Calculated properties

Zn2SiO4-III (No. 62) / r2SCANh / calculated least direct gap 4.36 eV / density 4.29 g/cm³ / energy above competing phases 15 meV/atom; vs measured: Zn2SiO4 (willemite, R-3): band gap = 5.4 eV, density = 4 g/cm³
trigonal calcium copper sulfide CaCu2S2(10-11) (No. 164) / DFT-r2SCAN / ionization energy 3.92 eV
Ba3PdCd3 (Imm2) / DFT-r2SCAN / magnetic moment 0.00 μB per atom
Nb3W5 (R-3m), (12-32) surface / DFT-r2SCAN / surface energy 3.37 J/m²
rhombohedral V-Fe-Co-Ga compound VFeCo4Ga2 (No. 166) / DFT-r2SCAN / shear modulus 102 GPa / Young's modulus 261 GPa
monoclinic Cs2SiSe4 (No. 12) / a learned potential, on slabs that it relaxed and DFT didn't / mean surface energy of the equilibrium shape, from slabs that a learned potential relaxed and DFT didn't 0.22 J/m² / share of the equilibrium shape on its main form of face, from slabs that a learned potential relaxed and DFT didn't 33 % / flatness of the equilibrium shape, from slabs that a learned potential relaxed and DFT didn't 1.11 / elongation of the equilibrium shape, from slabs that a learned potential relaxed and DFT didn't 1.37 / sphericity of the equilibrium shape, from slabs that a learned potential relaxed and DFT didn't 0.888
monoclinic potassium tin selenide K2Sn2Se5 (No. 15), neutral Se-site vacancy, Se-rich limit / r2SCAN+rVV10 / formation energy 1.22 eV
triclinic lanthanum tin vanadium oxide La17Sn6VO36 (No. 1) / DFT-r2SCAN / density 5.91 g/cm³ / energy above competing phases 125 meV/atom / cohesive energy 6.30 eV/atom
tetragonal barium hafnium tin oxide Ba24HfSn7O40 (No. 119) / DFT-HSE06 / calculated band gap 3.04 eV
orthorhombic holmium cobalt oxide Ho3CoO6 (No. 36) / r2SCAN+U (remark: 4f moments left out) / magnetic moment 0.40 μB per atom
triclinic gallium aluminum oxide Ga3AlO6 (No. 2) / DFT-r2SCAN / formation energy -2.39 eV per atom
V2Co21B6 (Fm-3m) / DFT-r2SCAN / calculated band gap 0.00 eV